Within HSE06-D3(BJ)//r2SCAN+rVV10, the etch step (*Si)SiBr3 + Br(g) → *Si• + SiBr4(g) (Br• breaking the last Si-Si back bond; once the site has reacted with 2 HBr) on H-terminated Si(100)-(2×1), one H per dimer atom (in-plane supercell area: 1.18 nm2) (remark: this method missed its lab check on barriers; a barrierless path may exist; its electronic state is in doubt; semilocal DFT tends to lower or remove radicals' barriers; the path was followed in a higher electronic state) is found to have an activation barrier relative to the adsorbed state of 0.87 eV and a reverse activation barrier relative to the adsorbed products of 2.32 eV.